DFT results

When SiC in #216 (in tension along [211], other stresses relaxed) is calculated with r2SCAN, the Si-C bond length (most elongated bond of this type) under a tensile strain of 12.5% is 2.082 Å, the Si-C bond length (most elongated bond of this type) under a tensile strain of 15% is 2.149 Å, the Si-C bond length (most elongated bond of this type) under a tensile strain of 17.5% is 2.233 Å, the Si-C bond length (most elongated bond of this type) under a tensile strain of 18.8% is 2.279 Å and the Si-C bond length (most elongated bond of this type) under a tensile strain of 20% is 2.341 Å.